Computed values

AuCaAs in P6_3/mmc was studied in r²SCAN, where its electronic DOS at the Fermi energy equals 0.030 per eV per atom.